Calculated properties

formula  case  theory  remark  result
amorphous ternary oxide containing indium and zinc in a mole ratio of 1 to 2  O atom (bonded to 2 In and 1 Zn; to 2 In and 2 Zn without the defect; 2.44 Å from the defect) at an O vacancy (charge +2; the missing O was bonded to 2 In and 2 Zn; nearest metals Zn at 1.9 Å, In at 1.9 Å, Zn at 2.0 Å, In at 2.5 Å and Zn at 3.0 Å)  r2SCAN  not checked against measurements; a learned potential made the glass; without the cell's charged background, about 0.2 eV higher per unit of positive charge; with the core hole its sign may differ  initial-state O 1s core-level binding energy shift relative to the O average in the defect-free film -0.42 eV; initial-state ΔBE(O 1s) vs. the same atom without the defect -0.22 eV
otherwise clean AlAs(110)  reaction Ga(C2H5)2* → GaC2H5* + H* + C2H4(g) (β-hydride elimination; the group's β H atom goes to a surface Al atom that is three or more bonds from its site) at two bonded surface atoms (Al-H and As-Ga(C2H5)2), 1.36 nm² cell  HSE06-D3(BJ)//r2SCAN+rVV10  not checked against measurements  energy change of reaction, final state = separated products 1.50 eV; surface reaction energy excluding product desorption 0.84 eV; desorption energy of the volatile product 0.66 eV
hydroxylated monoclinic HfO₂(1̄11) surface bearing 2.3 terminal OH and 2.3 bridging OH per nm²  reaction O-H* + O-SiH(NMe2)2* → (O)2SiH(NMe2)* + HNMe2 (later ligand exchange; following O-H* + SiH(NMe2)3 → O-SiH(NMe2)2* + HNMe2; the grafted Si is bonded to one O of the surface), calculated in a cell of 1.31 square nanometers  rev-vdW-DF2//r2SCAN+rVV10  not checked against measurements  reaction energy to separated products at the most favourable site found 0.07 eV
the reaction RuCl2(CO)3* → RuCl2(CO)2* + CO* on Ru(0001) precovered with 11.8 Si per nm²  1.02 nm² cell  RPBE//rev-vdW-DF2  the surface itself rearranges; an adsorbed state may be short-lived; it may split as it lands; the layer has a lower arrangement that the search missed; the barrier may be too high, as the path starts above the reactants' lowest state; the layer rearranges into a lower form than its reference  E_TS − E_IS, with the adsorbed reactant as initial state 1.12 eV